Relaxed structures from a DFT study of Ni on Ta's site at the 1/2⟨111⟩ edge dislocation in Ta (Im-3m)

They can include metastable forms and reference structures, such as a clean host or a free molecule. Learned potentials proposed many of the starting structures, and made any amorphous part.

The defect in the dipole's cell (NiTa413), relaxed in PBEsol with the first 234 atoms held:
414
Lattice="32.7401 0 0 0.522 27.8847 -2.6796 0 0 8.0389" pbc="T T T"
Ta 11.855 17.828 -1.352
Ta 14.636 17.769 -1.359
Ta 14.77 22.425 -1.352
Ta 9.01 22.459 -1.354
Ta 11.891 22.471 -1.352
Ta 6.016 26.922 -1.368
Ta 8.977 27.024 -1.365
Ta 9.064 17.816 -1.35
Ta 17.841 26.846 -1.341
Ta 11.919 27.045 -1.347
Ta 14.866 26.98 -1.337
Ta 6.184 5.792 -0.051
Ta 9.29 5.956 -0.074
Ta 5.526 10.532 -0.064
Ta 8.22 10.731 -0.057
Ta 21.366 0.99 -0.026
Ta 18.372 1.148 -0.014
Ta 3.452 1.175 -0.011
Ta 6.456 1.334 -0.024
Ta 15.372 1.312 -0.002
Ta 9.433 1.44 -0.022
Ta 12.394 1.43 0
Ta 24.4 5.441 -0.013
Ta 27.278 5.415 -0.011
Ta 30.16 5.448 -0.01
Ta 0.31 5.53 -0.017
Ta 21.514 5.519 -0.007
Ta 3.221 5.647 -0.031
Ta 18.609 5.633 0.006
Ta 15.654 5.775 0.022
Ta 2.827 10.346 -0.049
Ta 18.999 10.337 0.022
Ta 16.301 10.52 0.037
Ta 13.612 10.721 0.035
Ta 10.917 10.816 -0.008
Ta 16.416 15.313 -0.011
Ta 8.166 15.443 -0.017
Ta 13.68 15.44 -0.005
Ta 10.923 15.487 -0.01
Ta 8.097 20.133 -0.005
Ta 13.757 20.134 -0.019
Ta 16.574 20.053 -0.031
Ta 10.927 20.164 -0.012
Ta 16.786 24.638 0.001
Ta 8.014 24.724 -0.022
Ta 13.852 24.733 -0.004
Ta 10.933 24.766 -0.014
Ta 12.561 5.95 0.053
Ta 7.46 8.271 1.176
Ta 10.058 8.4 1.231
Ta 26.304 3.124 1.326
Ta 29.222 3.143 1.336
Ta 23.382 3.18 1.318
Ta 32.152 3.226 1.341
Ta 20.44 3.291 1.316
Ta 2.375 3.358 1.334
Ta 17.459 3.445 1.331
Ta 5.379 3.523 1.317
Ta 14.437 3.62 1.349
Ta 8.407 3.675 1.308
Ta 11.422 3.705 1.332
Ta 26.337 7.727 1.329
Ta 29.168 7.74 1.324
Ta 23.509 7.775 1.338
Ta 31.992 7.807 1.313
Ta 2.052 7.918 1.29
Ta 4.8 8.064 1.252
Ta 18.179 12.797 1.345
Ta 7.261 13.045 1.297
Ta 10 13.134 1.318
Ta 15.557 17.735 1.316
Ta 7.211 17.77 1.335
Ta 9.994 17.827 1.328
Ta 12.784 17.816 1.326
Ta 7.087 22.419 1.327
Ta 15.732 22.398 1.326
Ta 9.971 22.469 1.326
Ta 12.85 22.462 1.329
Ta 4.022 26.824 1.318
Ta 18.84 26.792 1.334
Ta 15.854 26.941 1.343
Ta 7.006 26.964 1.311
Ta 9.959 27.041 1.319
Ta 12.899 27.032 1.338
Ta 20.7 7.869 1.353
Ta 17.931 8 1.388
Ta 15.235 8.176 1.435
Ta 15.479 12.982 1.357
Ta 12.756 13.113 1.352
Ta 12.629 8.385 1.503
Ta 4.202 5.692 2.644
Ta 7.202 5.856 2.614
Ta 10.363 5.958 2.646
Ta 3.728 10.404 2.624
Ta 6.424 10.602 2.617
Ta 9.121 10.777 2.63
Ta 1.449 1.067 2.677
Ta 19.371 1.094 2.661
Ta 4.454 1.229 2.664
Ta 16.371 1.258 2.674
Ta 7.45 1.376 2.654
Ta 13.385 1.398 2.68
Ta 10.42 1.453 2.664
Ta 25.359 5.426 2.667
Ta 28.238 5.42 2.67
Ta 22.477 5.488 2.669
Ta 31.122 5.47 2.668
Ta 1.277 5.566 2.659
Ta 19.581 5.592 2.681
Ta 16.645 5.724 2.694
Ta 13.601 5.907 2.734
Ta 19.905 10.285 2.695
Ta 17.199 10.456 2.713
Ta 14.51 10.66 2.716
Ta 11.815 10.803 2.696
Ta 17.322 15.259 2.665
Ta 6.336 15.366 2.664
Ta 14.595 15.405 2.675
Ta 9.084 15.467 2.664
Ta 11.843 15.481 2.672
Ta 9.04 20.15 2.671
Ta 14.699 20.112 2.657
Ta 11.871 20.161 2.666
Ta 17.771 24.595 2.679
Ta 6.058 24.664 2.655
Ta 8.988 24.746 2.66
Ta 14.828 24.707 2.678
Ta 11.906 24.763 2.67
Ta 8.321 8.349 3.827
Ta 5.696 8.124 3.917
Ta 27.276 3.122 4.009
Ta 21.424 3.248 3.995
Ta 24.357 3.154 4
Ta 30.196 3.165 4.017
Ta 0.395 3.265 4.02
Ta 3.371 3.411 4.008
Ta 18.457 3.39 4.005
Ta 6.389 3.582 3.99
Ta 15.448 3.561 4.022
Ta 9.412 3.696 3.997
Ta 12.428 3.689 4.02
Ta 27.281 7.724 4.008
Ta 0.189 7.84 3.988
Ta 21.633 7.833 4.026
Ta 24.45 7.754 4.015
Ta 30.111 7.757 4.001
Ta 2.975 7.963 3.957
Ta 10.906 8.393 4.021
Ta 5.456 12.93 3.983
Ta 16.379 12.921 4.033
Ta 8.17 13.087 3.979
Ta 10.92 13.139 4.009
Ta 13.668 13.081 4.038
Ta 16.476 17.695 3.991
Ta 8.136 17.797 4.011
Ta 10.925 17.831 4.008
Ta 13.711 17.797 4.004
Ta 8.049 22.442 4.005
Ta 13.809 22.446 4.009
Ta 16.695 22.367 4.003
Ta 10.931 22.473 4.006
Ta 5.021 26.875 3.994
Ta 16.845 26.896 4.022
Ta 7.993 26.998 3.992
Ta 10.939 27.048 4.005
Ta 13.882 27.01 4.021
Ta 18.849 7.953 4.055
Ta 16.126 8.109 4.093
Ta 13.497 8.335 4.184
Ta 20.37 1.039 5.337
Ta 17.372 1.202 5.349
Ta 5.456 1.284 5.339
Ta 8.444 1.413 5.335
Ta 26.318 5.417 5.347
Ta 29.198 5.43 5.35
Ta 23.439 5.462 5.347
Ta 32.085 5.498 5.346
Ta 2.246 5.605 5.333
Ta 5.189 5.74 5.317
Ta 8.249 5.922 5.276
Ta 4.627 10.466 5.299
Ta 7.32 10.672 5.3
Ta 10.018 10.806 5.327
Ta 7.25 15.409 5.342
Ta 10.004 15.482 5.346
Ta 12.814 20.15 5.343
Ta 15.638 20.085 5.333
Ta 9.983 20.16 5.349
Ta 7.038 24.697 5.336
Ta 9.961 24.76 5.342
Ta 2.45 1.121 5.352
Ta 11.407 1.449 5.353
Ta 14.378 1.357 5.36
Ta 20.549 5.554 5.356
Ta 17.63 5.677 5.368
Ta 14.644 5.837 5.394
Ta 11.507 5.959 5.377
Ta 20.815 10.236 5.369
Ta 18.097 10.394 5.388
Ta 15.404 10.589 5.397
Ta 12.712 10.77 5.39
Ta 15.508 15.362 5.352
Ta 12.762 15.465 5.354
Ta 7.156 20.11 5.358
Ta 15.805 24.675 5.359
Ta 12.879 24.753 5.352
Ta 9.189 8.391 6.52
Ta 3.892 8.011 6.624
Ta 6.586 8.191 6.572
Ta 25.331 3.135 6.682
Ta 28.249 3.129 6.692
Ta 22.405 3.211 6.675
Ta 31.172 3.193 6.699
Ta 1.382 3.31 6.697
Ta 19.451 3.338 6.679
Ta 4.373 3.466 6.682
Ta 16.456 3.501 6.696
Ta 7.401 3.637 6.664
Ta 10.419 3.708 6.684
Ta 13.432 3.663 6.708
Ta 25.393 7.737 6.691
Ta 28.225 7.728 6.686
Ta 22.569 7.802 6.701
Ta 31.052 7.78 6.677
Ta 1.123 7.877 6.66
Ta 19.771 7.909 6.722
Ta 17.279 12.858 6.708
Ta 6.357 12.991 6.659
Ta 14.575 13.037 6.719
Ta 9.083 13.117 6.666
Ta 11.839 13.132 6.7
Ta 17.023 8.051 6.76
Ta 14.357 8.252 6.83
Ta 11.758 8.401 6.805
Ta 25.513 17.146 -1.382
Ta 22.822 17.318 -1.392
Ta 20.124 17.498 -1.385
Ta 17.397 17.651 -1.371
Ta 23.552 22.052 -1.37
Ta 20.573 22.207 -1.36
Ta 17.659 22.33 -1.357
Ta 6.122 22.392 -1.352
Ta 26.807 26.421 -1.357
Ta 23.834 26.53 -1.361
Ta 3.017 26.769 -1.358
Ta 28.193 17.074 -1.342
Ta 30.878 17.231 -1.319
Ta 0.829 17.434 -1.316
Ta 3.538 17.603 -1.328
Ta 6.286 17.736 -1.341
Ta 26.692 21.905 -1.348
Ta 29.934 21.949 -1.331
Ta 33.008 22.145 -1.344
Ta 3.219 22.286 -1.349
Ta 29.761 26.455 -1.341
Ta 32.747 26.602 -1.344
Ta 20.837 26.685 -1.35
Ta 24.748 19.574 -0.124
Ta 22.104 19.781 -0.071
Ta 27.273 0.83 -0.011
Ta 24.334 0.872 -0.027
Ta 30.213 0.883 0.002
Ta 0.447 1.012 0
Ta 24.495 10.096 -0.008
Ta 27.281 10.058 -0.013
Ta 30.069 10.095 -0.018
Ta 21.731 10.195 0.004
Ta 32.835 10.198 -0.031
Ta 24.54 14.82 -0.036
Ta 27.288 14.754 -0.017
Ta 30.034 14.806 0.002
Ta 21.834 14.978 -0.033
Ta 32.746 14.971 0.003
Ta 2.705 15.153 -0.004
Ta 19.133 15.15 -0.021
Ta 5.422 15.318 -0.013
Ta 27.319 19.433 -0.019
Ta 2.485 19.933 0.023
Ta 19.369 19.931 -0.045
Ta 5.276 20.051 0.005
Ta 28.782 24.144 0
Ta 25.782 24.179 -0.016
Ta 22.756 24.325 -0.015
Ta 31.805 24.298 -0.011
Ta 2.089 24.478 -0.019
Ta 19.748 24.497 -0.003
Ta 5.072 24.625 -0.027
Ta 32.493 19.772 0.066
Ta 29.871 19.567 0.155
Ta 26.361 12.414 1.324
Ta 29.121 12.427 1.329
Ta 23.611 12.494 1.324
Ta 31.867 12.533 1.327
Ta 20.885 12.633 1.333
Ta 1.85 12.692 1.316
Ta 4.554 12.868 1.307
Ta 26.379 17.087 1.317
Ta 23.716 17.261 1.299
Ta 21.023 17.438 1.293
Ta 18.306 17.601 1.304
Ta 4.45 17.653 1.348
Ta 24.583 21.98 1.301
Ta 1.268 22.196 1.338
Ta 21.551 22.159 1.311
Ta 4.189 22.323 1.33
Ta 18.624 22.29 1.32
Ta 27.792 26.412 1.331
Ta 24.839 26.476 1.315
Ta 30.744 26.49 1.342
Ta 21.845 26.625 1.326
Ta 1.008 26.656 1.331
Ta 29.072 17.134 1.359
Ta 31.759 17.319 1.368
Ta 1.727 17.501 1.362
Ta 27.896 21.813 1.38
Ta 31.004 22.029 1.355
Ta 25.755 19.562 2.546
Ta 1.01 10.244 2.643
Ta 22.738 14.929 2.646
Ta 23.048 19.734 2.587
Ta 20.306 19.887 2.625
Ta 17.517 20.014 2.645
Ta 25.316 0.847 2.658
Ta 28.252 0.837 2.675
Ta 22.36 0.945 2.654
Ta 31.199 0.92 2.685
Ta 25.422 10.077 2.668
Ta 28.211 10.064 2.665
Ta 30.994 10.124 2.658
Ta 22.65 10.158 2.679
Ta 25.459 14.794 2.656
Ta 28.203 14.758 2.673
Ta 30.937 14.857 2.682
Ta 0.904 15.037 2.679
Ta 20.036 15.098 2.654
Ta 3.608 15.21 2.672
Ni 28.194 19.25 2.704
Ta 0.63 19.837 2.724
Ta 3.401 19.974 2.696
Ta 6.211 20.082 2.681
Ta 26.793 24.126 2.65
Ta 29.77 24.153 2.693
Ta 23.769 24.268 2.657
Ta 20.745 24.444 2.672
Ta 32.815 24.355 2.67
Ta 3.093 24.532 2.656
Ta 30.638 19.643 2.783
Ta 27.282 12.408 4.005
Ta 30.041 12.45 4.008
Ta 24.527 12.461 4.002
Ta 21.793 12.585 4.007
Ta 32.78 12.578 4.001
Ta 2.754 12.747 3.991
Ta 19.082 12.744 4.021
Ta 27.321 17.101 3.994
Ta 30.01 17.145 4.031
Ta 24.634 17.221 3.968
Ta 21.929 17.391 3.966
Ta 32.669 17.377 4.034
Ta 2.635 17.549 4.035
Ta 19.221 17.553 3.978
Ta 5.369 17.696 4.021
Ta 28.796 21.826 4.029
Ta 25.558 21.967 3.993
Ta 22.533 22.113 3.988
Ta 32.013 22.085 4.024
Ta 2.249 22.242 4.016
Ta 19.598 22.249 3.999
Ta 5.158 22.36 4.008
Ta 25.825 26.44 3.995
Ta 28.771 26.421 4.015
Ta 31.739 26.54 4.019
Ta 22.841 26.576 4.001
Ta 2.011 26.711 4.004
Ta 19.836 26.739 4.012
Ta 26.495 19.513 5.217
Ta 23.894 19.66 5.232
Ta 26.295 0.833 5.344
Ta 23.348 0.904 5.333
Ta 26.349 10.063 5.347
Ta 29.139 10.074 5.344
Ta 31.915 10.157 5.334
Ta 1.92 10.293 5.317
Ta 26.366 14.764 5.338
Ta 23.639 14.871 5.323
Ta 20.937 15.04 5.329
Ta 18.231 15.206 5.341
Ta 4.514 15.265 5.348
Ta 21.201 19.841 5.294
Ta 18.442 19.974 5.318
Ta 27.788 24.13 5.342
Ta 24.769 24.225 5.346
Ta 1.088 24.419 5.344
Ta 21.746 24.389 5.35
Ta 4.085 24.582 5.333
Ta 29.231 0.854 5.357
Ta 32.189 0.962 5.363
Ta 23.57 10.123 5.355
Ta 29.117 14.776 5.36
Ta 31.852 14.902 5.367
Ta 1.808 15.092 5.356
Ta 29.032 19.441 5.447
Ta 31.604 19.699 5.419
Ta 1.566 19.883 5.388
Ta 4.34 20.014 5.367
Ta 30.799 24.235 5.358
Ta 18.757 24.548 5.359
Ta 25.441 12.429 6.682
Ta 28.202 12.411 6.686
Ta 22.7 12.537 6.684
Ta 30.957 12.483 6.688
Ta 0.946 12.635 6.678
Ta 19.982 12.687 6.696
Ta 3.655 12.806 6.669

The defect in the dipole's cell (NiTa413), relaxed in PBEsol with the first 233 atoms held:
414
Lattice="32.7401 0 0 0.522 27.8847 -2.6796 0 0 8.0389" pbc="T T T"
Ta 11.855 17.828 -1.352
Ta 14.636 17.769 -1.359
Ta 6.124 22.392 -1.351
Ta 14.77 22.425 -1.352
Ta 9.01 22.459 -1.354
Ta 11.891 22.471 -1.352
Ta 6.016 26.922 -1.368
Ta 8.977 27.024 -1.365
Ta 6.289 17.736 -1.341
Ta 9.064 17.816 -1.35
Ta 17.841 26.846 -1.341
Ta 11.919 27.045 -1.347
Ta 14.866 26.98 -1.337
Ta 6.184 5.792 -0.051
Ta 9.29 5.956 -0.074
Ta 5.526 10.532 -0.064
Ta 8.22 10.731 -0.057
Ta 0.45 1.016 0.001
Ta 18.372 1.148 -0.014
Ta 3.452 1.175 -0.011
Ta 6.456 1.334 -0.024
Ta 15.372 1.312 -0.002
Ta 9.433 1.44 -0.022
Ta 12.394 1.43 0
Ta 24.4 5.441 -0.013
Ta 27.278 5.415 -0.011
Ta 30.16 5.448 -0.01
Ta 0.31 5.53 -0.017
Ta 21.514 5.519 -0.007
Ta 3.221 5.647 -0.031
Ta 18.609 5.633 0.006
Ta 15.654 5.775 0.022
Ta 2.827 10.346 -0.049
Ta 18.999 10.337 0.022
Ta 16.301 10.52 0.037
Ta 13.612 10.721 0.035
Ta 10.917 10.816 -0.008
Ta 5.425 15.317 -0.012
Ta 16.416 15.313 -0.011
Ta 8.166 15.443 -0.017
Ta 13.68 15.44 -0.005
Ta 10.923 15.487 -0.01
Ta 8.097 20.133 -0.005
Ta 13.757 20.134 -0.019
Ta 10.927 20.164 -0.012
Ta 5.075 24.625 -0.025
Ta 16.786 24.638 0.001
Ta 8.014 24.724 -0.022
Ta 13.852 24.733 -0.004
Ta 10.933 24.766 -0.014
Ta 12.561 5.95 0.053
Ta 7.46 8.271 1.176
Ta 10.058 8.4 1.231
Ta 26.304 3.124 1.326
Ta 29.222 3.143 1.336
Ta 23.382 3.18 1.318
Ta 32.152 3.226 1.341
Ta 20.44 3.291 1.316
Ta 2.375 3.358 1.334
Ta 17.459 3.445 1.331
Ta 5.379 3.523 1.317
Ta 14.437 3.62 1.349
Ta 8.407 3.675 1.308
Ta 11.422 3.705 1.332
Ta 26.337 7.727 1.329
Ta 29.168 7.74 1.324
Ta 23.509 7.775 1.338
Ta 31.992 7.807 1.313
Ta 2.052 7.918 1.29
Ta 4.8 8.064 1.252
Ta 4.556 12.866 1.307
Ta 7.261 13.045 1.297
Ta 10 13.134 1.318
Ta 15.557 17.735 1.316
Ta 7.211 17.77 1.335
Ta 9.994 17.827 1.328
Ta 12.784 17.816 1.326
Ta 7.087 22.419 1.327
Ta 15.732 22.398 1.326
Ta 9.971 22.469 1.326
Ta 12.85 22.462 1.329
Ta 4.022 26.824 1.318
Ta 15.854 26.941 1.343
Ta 7.006 26.964 1.311
Ta 9.959 27.041 1.319
Ta 12.899 27.032 1.338
Ta 20.7 7.869 1.353
Ta 17.931 8 1.388
Ta 15.235 8.176 1.435
Ta 15.479 12.982 1.357
Ta 12.756 13.113 1.352
Ta 12.629 8.385 1.503
Ta 4.202 5.692 2.644
Ta 7.202 5.856 2.614
Ta 10.363 5.958 2.646
Ta 3.728 10.404 2.624
Ta 6.424 10.602 2.617
Ta 9.121 10.777 2.63
Ta 1.449 1.067 2.677
Ta 19.371 1.094 2.661
Ta 4.454 1.229 2.664
Ta 16.371 1.258 2.674
Ta 7.45 1.376 2.654
Ta 13.385 1.398 2.68
Ta 10.42 1.453 2.664
Ta 25.359 5.426 2.667
Ta 28.238 5.42 2.67
Ta 22.477 5.488 2.669
Ta 31.122 5.47 2.668
Ta 1.277 5.566 2.659
Ta 19.581 5.592 2.681
Ta 16.645 5.724 2.694
Ta 13.601 5.907 2.734
Ta 19.905 10.285 2.695
Ta 17.199 10.456 2.713
Ta 14.51 10.66 2.716
Ta 11.815 10.803 2.696
Ta 6.336 15.366 2.664
Ta 14.595 15.405 2.675
Ta 9.084 15.467 2.664
Ta 11.843 15.481 2.672
Ta 6.216 20.083 2.682
Ta 9.04 20.15 2.671
Ta 14.699 20.112 2.657
Ta 11.871 20.161 2.666
Ta 6.058 24.664 2.655
Ta 8.988 24.746 2.66
Ta 14.828 24.707 2.678
Ta 11.906 24.763 2.67
Ta 8.321 8.349 3.827
Ta 5.696 8.124 3.917
Ta 27.276 3.122 4.009
Ta 21.424 3.248 3.995
Ta 24.357 3.154 4
Ta 30.196 3.165 4.017
Ta 0.395 3.265 4.02
Ta 3.371 3.411 4.008
Ta 18.457 3.39 4.005
Ta 6.389 3.582 3.99
Ta 15.448 3.561 4.022
Ta 9.412 3.696 3.997
Ta 12.428 3.689 4.02
Ta 27.281 7.724 4.008
Ta 0.189 7.84 3.988
Ta 21.633 7.833 4.026
Ta 24.45 7.754 4.015
Ta 30.111 7.757 4.001
Ta 2.975 7.963 3.957
Ta 10.906 8.393 4.021
Ta 5.456 12.93 3.983
Ta 16.379 12.921 4.033
Ta 8.17 13.087 3.979
Ta 10.92 13.139 4.009
Ta 13.668 13.081 4.038
Ta 8.136 17.797 4.011
Ta 10.925 17.831 4.008
Ta 13.711 17.797 4.004
Ta 8.049 22.442 4.005
Ta 13.809 22.446 4.009
Ta 10.931 22.473 4.006
Ta 5.021 26.875 3.994
Ta 16.845 26.896 4.022
Ta 7.993 26.998 3.992
Ta 10.939 27.048 4.005
Ta 13.882 27.01 4.021
Ta 18.849 7.953 4.055
Ta 16.126 8.109 4.093
Ta 13.497 8.335 4.184
Ta 20.37 1.039 5.337
Ta 17.372 1.202 5.349
Ta 5.456 1.284 5.339
Ta 8.444 1.413 5.335
Ta 26.318 5.417 5.347
Ta 29.198 5.43 5.35
Ta 23.439 5.462 5.347
Ta 32.085 5.498 5.346
Ta 2.246 5.605 5.333
Ta 5.189 5.74 5.317
Ta 8.249 5.922 5.276
Ta 1.921 10.292 5.318
Ta 4.627 10.466 5.299
Ta 7.32 10.672 5.3
Ta 10.018 10.806 5.327
Ta 7.25 15.409 5.342
Ta 10.004 15.482 5.346
Ta 12.814 20.15 5.343
Ta 15.638 20.085 5.333
Ta 9.983 20.16 5.349
Ta 7.038 24.697 5.336
Ta 9.961 24.76 5.342
Ta 2.45 1.121 5.352
Ta 11.407 1.449 5.353
Ta 14.378 1.357 5.36
Ta 20.549 5.554 5.356
Ta 17.63 5.677 5.368
Ta 14.644 5.837 5.394
Ta 11.507 5.959 5.377
Ta 18.097 10.394 5.388
Ta 15.404 10.589 5.397
Ta 12.712 10.77 5.39
Ta 15.508 15.362 5.352
Ta 12.762 15.465 5.354
Ta 7.156 20.11 5.358
Ta 15.805 24.675 5.359
Ta 12.879 24.753 5.352
Ta 9.189 8.391 6.52
Ta 3.892 8.011 6.624
Ta 6.586 8.191 6.572
Ta 25.331 3.135 6.682
Ta 28.249 3.129 6.692
Ta 22.405 3.211 6.675
Ta 31.172 3.193 6.699
Ta 1.382 3.31 6.697
Ta 19.451 3.338 6.679
Ta 4.373 3.466 6.682
Ta 16.456 3.501 6.696
Ta 7.401 3.637 6.664
Ta 10.419 3.708 6.684
Ta 13.432 3.663 6.708
Ta 25.393 7.737 6.691
Ta 28.225 7.728 6.686
Ta 22.569 7.802 6.701
Ta 31.052 7.78 6.677
Ta 1.123 7.877 6.66
Ta 19.771 7.909 6.722
Ta 17.279 12.858 6.708
Ta 6.357 12.991 6.659
Ta 14.575 13.037 6.719
Ta 9.083 13.117 6.666
Ta 11.839 13.132 6.7
Ta 17.023 8.051 6.76
Ta 14.357 8.252 6.83
Ta 11.758 8.401 6.805
Ta 25.475 17.11 -1.37
Ta 22.816 17.32 -1.379
Ta 20.118 17.496 -1.383
Ta 17.393 17.65 -1.371
Ta 23.569 22.04 -1.368
Ta 20.573 22.205 -1.364
Ta 17.659 22.331 -1.356
Ta 26.807 26.411 -1.354
Ta 23.85 26.512 -1.363
Ta 20.846 26.678 -1.35
Ta 3.022 26.771 -1.359
Ta 28.166 17.106 -1.33
Ta 30.852 17.268 -1.312
Ta 0.819 17.446 -1.312
Ta 3.535 17.604 -1.326
Ta 26.846 21.808 -1.339
Ta 30.015 21.991 -1.33
Ta 33.033 22.15 -1.336
Ta 3.223 22.283 -1.346
Ta 29.754 26.457 -1.338
Ta 32.749 26.605 -1.346
Ta 24.855 19.599 -0.134
Ta 22.136 19.791 -0.076
Ta 27.27 0.829 -0.009
Ta 24.334 0.868 -0.024
Ta 30.212 0.886 0.004
Ta 21.369 0.988 -0.025
Ta 24.496 10.095 -0.007
Ta 27.282 10.059 -0.012
Ta 30.07 10.099 -0.017
Ta 21.731 10.196 0.005
Ta 32.835 10.201 -0.03
Ta 24.547 14.821 -0.027
Ta 27.286 14.751 -0.012
Ta 30.028 14.82 0.003
Ta 21.835 14.983 -0.028
Ta 32.74 14.982 0.004
Ta 2.703 15.155 -0.003
Ta 19.134 15.154 -0.021
Ni 27.293 19.234 -0.013
Ta 2.468 19.93 0.024
Ta 19.38 19.934 -0.046
Ta 5.271 20.049 0.005
Ta 16.581 20.051 -0.029
Ta 25.805 24.135 -0.033
Ta 28.78 24.13 0.009
Ta 22.772 24.317 -0.016
Ta 31.817 24.304 -0.006
Ta 2.102 24.482 -0.02
Ta 19.753 24.496 -0.002
Ta 29.73 19.597 0.112
Ta 32.45 19.785 0.054
Ta 26.364 12.412 1.325
Ta 29.124 12.427 1.329
Ta 23.612 12.493 1.325
Ta 31.87 12.534 1.326
Ta 20.887 12.635 1.333
Ta 1.852 12.691 1.316
Ta 18.182 12.801 1.346
Ta 26.413 17.107 1.304
Ta 29.104 17.109 1.344
Ta 23.727 17.27 1.288
Ta 21.024 17.449 1.291
Ta 18.31 17.605 1.303
Ta 4.452 17.65 1.347
Ta 27.727 21.809 1.315
Ta 24.567 21.997 1.308
Ta 31.014 22.032 1.348
Ta 1.276 22.196 1.341
Ta 21.555 22.159 1.315
Ta 4.193 22.323 1.332
Ta 18.629 22.292 1.323
Ta 27.786 26.409 1.33
Ta 24.839 26.468 1.315
Ta 30.745 26.499 1.34
Ta 21.846 26.624 1.323
Ta 1.01 26.658 1.328
Ta 18.84 26.792 1.336
Ta 31.764 17.318 1.356
Ta 1.725 17.495 1.361
Ta 25.607 19.532 2.506
Ta 1.01 10.245 2.644
Ta 22.734 14.92 2.648
Ta 23 19.723 2.579
Ta 20.286 19.891 2.624
Ta 17.512 20.016 2.646
Ta 25.314 0.844 2.661
Ta 28.248 0.838 2.674
Ta 22.362 0.94 2.652
Ta 31.199 0.922 2.683
Ta 25.422 10.074 2.67
Ta 28.211 10.062 2.666
Ta 30.995 10.125 2.659
Ta 22.649 10.156 2.68
Ta 25.452 14.779 2.655
Ta 28.202 14.758 2.676
Ta 30.944 14.857 2.69
Ta 0.904 15.035 2.682
Ta 20.035 15.097 2.654
Ta 3.608 15.209 2.673
Ta 17.326 15.262 2.666
Ta 28.146 19.428 2.732
Ta 0.649 19.831 2.718
Ta 3.407 19.972 2.694
Ta 26.794 24.132 2.661
Ta 29.8 24.199 2.676
Ta 23.778 24.263 2.668
Ta 20.755 24.441 2.674
Ta 32.832 24.366 2.668
Ta 3.098 24.534 2.656
Ta 17.772 24.595 2.682
Ta 30.714 19.635 2.757
Ta 27.283 12.405 4.006
Ta 24.525 12.451 4.004
Ta 30.043 12.451 4.01
Ta 21.791 12.583 4.01
Ta 32.779 12.585 4.004
Ta 2.753 12.748 3.993
Ta 19.081 12.742 4.022
Ta 27.289 17.062 4.007
Ta 24.608 17.186 3.976
Ta 29.971 17.183 4.038
Ta 21.919 17.378 3.971
Ta 32.663 17.376 4.047
Ta 2.626 17.552 4.037
Ta 19.218 17.553 3.98
Ta 5.365 17.696 4.022
Ta 16.48 17.696 3.992
Ta 25.658 21.919 3.995
Ta 28.92 21.915 4.021
Ta 22.561 22.106 4.001
Ta 32.024 22.097 4.018
Ta 2.25 22.243 4.014
Ta 19.601 22.251 4.002
Ta 5.159 22.359 4.009
Ta 16.695 22.366 4.006
Ta 25.821 26.437 3.999
Ta 28.772 26.431 4.015
Ta 22.843 26.573 3.999
Ta 31.752 26.557 4.017
Ta 2.018 26.717 4.004
Ta 19.84 26.737 4.013
Ta 26.292 0.832 5.343
Ta 23.35 0.901 5.331
Ta 26.353 10.061 5.348
Ta 29.143 10.075 5.345
Ta 31.917 10.16 5.334
Ta 26.371 14.757 5.338
Ta 23.63 14.858 5.325
Ta 20.931 15.035 5.332
Ta 18.231 15.207 5.343
Ta 4.513 15.265 5.35
Ta 26.441 19.429 5.279
Ta 23.872 19.64 5.263
Ta 21.198 19.836 5.299
Ta 18.443 19.976 5.322
Ta 24.785 24.206 5.34
Ta 30.809 24.253 5.349
Ta 1.097 24.426 5.343
Ta 21.758 24.38 5.35
Ta 4.088 24.581 5.334
Ta 29.228 0.857 5.359
Ta 32.192 0.967 5.361
Ta 23.571 10.121 5.356
Ta 20.816 10.239 5.369
Ta 29.122 14.778 5.359
Ta 31.841 14.918 5.367
Ta 1.8 15.098 5.36
Ta 31.586 19.717 5.439
Ta 1.561 19.886 5.392
Ta 4.34 20.012 5.37
Ta 27.79 24.13 5.355
Ta 18.759 24.548 5.361
Ta 28.979 19.529 5.508
Ta 25.443 12.426 6.684
Ta 28.203 12.412 6.688
Ta 22.699 12.533 6.688
Ta 30.955 12.494 6.689
Ta 0.945 12.638 6.681
Ta 19.981 12.687 6.698
Ta 3.653 12.808 6.669
